formula	symmetry	case	theory	remark	substitution energy [eV]
Al6Ge5	#167	silicon incorporated on the aluminum sublattice, site fraction 1/24	DFT-HSE06	doubtful: it includes the strain energy of another functional's geometry	1.36